Compound	Symmetry	System	Functional	Result
Cs2MnTe2	Ibam, orthorhombic	[010] axis strained uniaxially by -3%	MACE-MPA-0 (machine-learned potential)	E_strain 2.599 meV atom⁻¹; uniaxial tensile stress (negative in compression) -0.646 GPa
TaNb5N6	P-62m	-0.8% biaxial strain in the (0001) plane	CHGNet 0.3.0 (machine-learned potential)	E_strain 0.718 meV atom⁻¹; mean in-plane stress (negative in compression) -1.392 GPa
Ti5Se4	I4/m, tetragonal	-1.5% (001) biaxial strain	PET-MAD-S 1.6 (machine-learned potential)	E_strain 4.892 meV atom⁻¹; mean in-plane stress (negative in compression) -2.955 GPa
Ga3AlO6	Cm, monoclinic	+1.5% (001) biaxial strain	GFN1-xTB (tight binding)	E_strain 3.943 meV atom⁻¹; mean in-plane stress (negative in compression) 3.715 GPa
SnGe2Si3N8	C2, monoclinic	-1.6% (001) biaxial strain	PBE	E_strain 8.161 meV atom⁻¹; mean in-plane stress (negative in compression) -6.818 GPa
PbZrO3	Amm2, orthorhombic	[010] axis strained uniaxially by -1.5%	PBEsol	E_strain 1.920 meV atom⁻¹; uniaxial tensile stress (negative in compression) -2.703 GPa
Al3PAs2	Imm2, orthorhombic	[010] axis strained uniaxially by -1%	GFN1-xTB (tight binding)	E_strain 0.603 meV atom⁻¹; uniaxial tensile stress (negative in compression) -0.908 GPa
Ga3B2NP4	R3m, rhombohedral	+4.5% shear, axes [0001] and [11-20]	PET-OMat-S+D3(BJ) (machine-learned potential)	E_strain 5.550 meV atom⁻¹; shear component of the stress tensor 2.596 GPa